DFT results

LDA predicts that quartz (SiO2) (P3221, no. 154) has a total energy with respect to the P1 structure of -55.72 meV per atom.